Calculated properties

Compound; Case; Method; Remark; Quadrupole coupling C_Q of ¹⁷O [MHz]
a-InGaZnO4 model prepared by cooling at 270 K/ps; "O atom (bonded to 3 Zn; to 1 In and 3 Zn without the defect; 2.92 Å from the defect) at an O vacancy holding one H (charge -1; as H on metal; the missing O was bonded to 1 In and 3 Zn; nearest metals In at 1.6 Å, In at 1.8 Å, Zn at 2.0 Å, Zn at 3.6 Å and In at 3.9 Å)"; HSE06 on r2SCAN geometries; "such values missed their lab check; a learned potential made the glass; metals trap two of the electrons, and in HSE06 such forms are almost never as stable as charge +1; includes a lasting rearrangement of the glass"; 4.94